Simulation summary

Ga2Se2Te (I4_1md), under uniaxial strain of -0.5% in the [001] direction / PBEsol / static dielectric constant ε0: 10.1
KTlSeS (Ima2), +2.25% uniaxial strain along [010], other dimensions held / r²SCAN / static dielectric constant ε0: 11.6
CsP3 (I4/mcm) / PBEsol (remark: doubtful) / static dielectric constant ε0: 7.5
scandium niobate (C2/m) / r²SCAN / static dielectric constant ε0: 21.3
Ba2CdTeO6 (R-3) / PBEsol / static dielectric constant ε0: 18.6
SrTiF6 (R-3m) / PBEsol / static dielectric constant ε0: 20.9
LuHOSe (P21/m) / r2SCAN+D3(BJ) / static dielectric constant ε0: 12.5
ordered AlAs0.4P0.6 (R3m), +0.75% isotropic strain within the (0001) plane / r²SCAN / static dielectric constant ε0: 9.9